Simulation summary

Q: What does DFT-r2SCAN give for He interstitial migration in cubic ScAl in Pm-3m, No. 221 (at the highest-energy saddle point for 3D diffusion, He coordinated by 1 Sc and 1 Al)?
A: The energy ħω of the lower of the two He modes transverse to the diffusion path (frozen lattice) is 50 meV and the higher vibrational energy ħω of He perpendicular to the migration path (host atoms fixed) is 116 meV.

Task: estimate the DFT-r2SCAN result for ZnTe:As (F-43m, [As] = 1.1×10²¹ cm⁻³, 6.25% of the Te sublattice) (periodically arranged neutral impurities, cell dimensions from r2SCAN+rVV10 for the undoped crystal, no spin-orbit interaction) (remark: the same calculation in HSE06 missed its lab check).
Answer: computed Δ(EC − EV) of the pristine host with the same density p of jellium-compensated holes 0.020 eV, optical gap widening in a charged cell of the undoped host with as many holes and a uniform negative background 0.472 eV, optical effective mass of the undoped host with the same number of holes in a jellium background 0.547 m_0 and unscreened plasma energy of the pristine host with as many holes and a uniform compensating background charge 1.67 eV